Calculated properties

| Formula | Symmetry | System | Theory | Remark | Result |
|---|---|---|---|---|---|
| amorphous In-Ga-Zn oxide (In:Ga:Zn = 2:1:2) | - | In atom (bonded to 5 O; 3.06 Å from the defect) at an O vacancy (charge +2; the missing O was bonded to 2 In and 1 Zn; nearest metals In at 2.3 Å, In at 2.4 Å, Zn at 2.8 Å, In at 2.8 Å and In at 3.1 Å) | HSE06 on r²SCAN geometries | such values missed their lab check, which had only other elements; a learned potential made the glass | ¹¹⁵In quadrupole coupling C_Q (eQV_zz/h) -245 MHz |
| a free-standing (110) film of 6 cation layers cut from monoclinic (P21/c) HfO2 | - | bare | HSE06 on r²SCAN+rVV10 geometries | this method missed its lab check; the k-mesh can miss a band edge | average bulk-referenced IP of the two surfaces 6.84 eV |
| OH-terminated α-cristobalite SiO2(101) bearing 4.9 single Si–OH groups per square nanometer | - | C atom (in C2H8NSi; bonded to 3 H and C) of the adsorbed product of the step O-SiH2(NEt2)* → O-SiH2(NHEt)* + CH2=CH2 (earlier: SiH2(NEt2)2 binds at O-H and loses NEt2 as HNEt2), adsorption density 0.61 nm⁻² | HSE06 ΔSCF on r²SCAN+rVV10 geometries | not checked against measurements; the product may have lower forms | core-level C 1s binding-energy shift (relative to C bonded to 3 H and C in gaseous SiH2(NEt2)2) 0.29 eV |
| hexagonal NNb | P-6m2 | Si diffusion via vacancies, replacing niobium, with a niobium-site vacancy as its partner | r2SCAN | - | Bader charge of Si in the lowest-energy configuration 2.65 e; local magnetic moment on Si in the most stable configuration 0.0 μ_B; defect-induced volume change upon relaxation, lowest-energy state -5.3 Å³; shortest Si-N distance in the lowest-energy state 1.74 Å |
| NiSi | Pnma | Ir on Ni's site | r²SCAN + defect scattering theory | not checked against measurements | Tr(Δρ0)/(3c) (c → 0) 5.31 μΩ cm per at.%; specific residual resistivity along the a axis (dilute limit) 4.85 μΩ cm per at.%; dilute-limit defect resistivity per at.% for current along b 4.53 μΩ cm per at.%; c-axis residual resistivity per atomic percent in the dilute limit 6.55 μΩ cm per at.% |
| (10-10) surface of AlN with one OH group bonded to each outermost aluminum and one hydrogen atom to each outermost nitrogen | - | band of the torsion of OH bonded to Al (6 modes per cell), 0.9 nm² supercell | PBEsol | not checked against measurements; less sure, as it couples to atoms that were held | integrated IR absorption intensity per cell, polarised along the surface normal 0.0 km/mol |
| excess Pb atom dissolved in fluorosilicate glass (SiOF) at 7% F | - | q = +1, average of the lowest-energy sites of the cells | r2SCAN | the glass is a bond-switching model | net Bader charge of Pb 0.90 e; M_tot 1 μ_B |
| HF-assisted hydrolysis of the Si–O bond in the SiO2 cluster model Si(OH)2F-OSi(OH)3 in aqueous solution | - | extra explicit waters: 3, etchant: 1 M, mechanism: associative | LC-ωPBE-D3(BJ)/SMD//B3LYP-D4 | this method missed its lab check | G(reactant complex) − G(separated reactants) at 25 °C 18.1 kJ mol⁻¹; Gibbs energy of the addition intermediate at 25 °C measured from the isolated reactants 46.8 kJ mol⁻¹; free energy of the second transition state (Si–O bond breaking and 3 hydrogen transfers) with respect to the isolated reactants at 25 °C 77.8 kJ mol⁻¹; relative free energy of the product complex (PC) at 25 °C, with the sum of the isolated reactants set to zero 29.1 kJ mol⁻¹ |